Calculated properties

1. RhVO4 (I41md, tetragonal): DFT-r2SCAN net magnetic moment μ 0.00 Bohr magnetons per atom
2. TaTe2 (R3m, rhombohedral): r²SCAN+D4 net magnetic moment μ 0.00 Bohr magnetons per atom
3. Ni4Al2Ti9O25 (P21, monoclinic): r²SCAN+U net magnetic moment μ 0.00 Bohr magnetons per atom
4. FeCo5 (Cmmm): DFT-r2SCAN net magnetic moment μ 2.07 Bohr magnetons per atom
5. NaCaSbO4 (Pbcn, orthorhombic): DFT-r2SCAN net magnetic moment μ 0.00 Bohr magnetons per atom
6. LaReO4F2 (P21/c, monoclinic): r²SCAN+rVV10 net magnetic moment μ 0.00 Bohr magnetons per atom
7. BiCu2SbS4 (Cm, monoclinic): r²SCAN+D4 net magnetic moment μ 0.00 Bohr magnetons per atom
8. CaRh5In4 (C2/m): DFT-PBEsol net magnetic moment μ 0.00 Bohr magnetons per atom
9. α-VO(SO4): DFT-r2SCAN (remark: the magnetic order is undecided) net magnetic moment μ 0.14 Bohr magnetons per atom
10. Sr3AlHfTaO9 (P3c1, trigonal): DFT-r2SCAN net magnetic moment μ 0.00 Bohr magnetons per atom
11. BN (P3m1, trigonal): r²SCAN+rVV10 net magnetic moment μ 0.00 Bohr magnetons per atom
12. LiBiO2(OH)2 (C2/m, monoclinic): r²SCAN+D4 net magnetic moment μ 0.00 Bohr magnetons per atom
13. La3GdW6O24 (P1, triclinic): HSEsol (remark: the magnetic order is undecided) net magnetic moment μ 0.21 Bohr magnetons per atom
14. Ag16BiTa15O48 (R-3, rhombohedral): r²SCANh net magnetic moment μ 0.00 Bohr magnetons per atom
15. CePt12 (I4/mmm, tetragonal): DFT-PBEsol net magnetic moment μ 0.00 Bohr magnetons per atom
16. Na3Bi2O6 (P2): DFT-r2SCAN net magnetic moment μ 0.00 Bohr magnetons per atom